| Crystal | Symmetry | System | Theory | Remark | Isotropic component of the aluminum-27 hyperfine interaction [MHz] | ²⁷Al dipolar hyperfine coupling b (A$_{∥}$ = a$_{iso}$ + 2b) [MHz] |
|---|---|---|---|---|---|---|
| corundum (alumina) | - | nearest-neighbor $\mathrm{H_{i}}$–$\mathrm{H_{i}}$ pair, charge -1, spin 1/2, about C1 symmetry, nucleus: Al with 6 O at 1.87 to 2.00 Å and 1 H at 1.91 Å, 1.91 Å from the atom with the most spin | PBEsol on HSE06 geometries | this charge is never the stable one; the isotropic part lacks core polarization | -16.5 | 3.46 |
| wurtzite aluminum nitride | P6$_{3}$mc, hexagonal | point defect $\mathrm{Al_{N}}$, charge 0, spin 1, about C3v symmetry, nucleus: Al with 4 N at 1.87 to 1.90 Å, 4.88 Å from the atom with the most spin, mean of 6 alike | DD-PBE0 on HSE06 geometries | the isotropic part lacks core polarization | 7.03 | 0.80 |